- Rb2Mg5As4 in Cmcm, rubidium-site vacancy (V_{Rb}), under the most favorable growth conditions for the defect: r²SCAN+rVV10 with HSE06 band edges (remark: further charges may be stable) ΔEf(q = 0) with the Fermi energy at the VBM 1.40 eV, ΔEf(q = -1) with the Fermi energy at the VBM 1.67 eV
- Cu2MgGeTe4 in I-42m, Nd on Cu's site, in the growth that favours it most: r²SCAN+rVV10 with HSE06 band edges (remark: further charges may be stable) ΔEf(q = +2) with the Fermi energy at the VBM 1.88 eV, ΔEf(q = +1) with the Fermi energy at the VBM 2.30 eV, ΔEf(q = 0) with the Fermi energy at the VBM 2.81 eV